formula & space group & system & theory & V/N [Å^3/atom] \\
\hline
C3 Ge1 Mo1 Ti1 & P3m1 & - & DFT (r2SCAN) & 12.6 \\
Cs2 F4 Sr1 & I4/mmm & +0.5% biaxial strain in the (001) plane & PET-OMAD-S+D3(BJ) (machine-learned potential) & 22.8 \\
Bi2 Cs1 K1 O4 & C2 & - & r2SCAN+D3(BJ) & 21.5 \\
Pb4 Se5 Te1 Zn2 & P-3m1 & - & MACE-MPA-0 (machine-learned potential) & 27.0 \\
C2GeSi9 & P3m1 & - & DFT (r2SCAN) & 17.0 \\
Cd5 Ni4 Pd2 Zn1 & I4/mmm & at 6 GPa & PET-OMAD-S (machine-learned potential) & 14.1 \\
Sn3GeSe4 & Pm & - & r2SCAN+rVV10 & 26.4 \\
Rh1 Ta5 & P4/mmm & - & optB86b-vdW & 17.2 \\
Sr2AlO3H & I4mm & +3% biaxial strain in the (110) plane & DFT (r2SCAN) & 13.6 \\
W1 Zr4 & I4/m & - & r2SCAN+SOC & 21.6 \\
Ge1 La2 Mo1 O8 & I-4 & +2.4% biaxial strain in the (001) plane & r2SCAN+SOC & 14.0 \\
rock-salt BaO & Fm-3m & +1.2% biaxial strain in the (001) plane & SevenNet-l3i5 (machine-learned potential) & 22.4 \\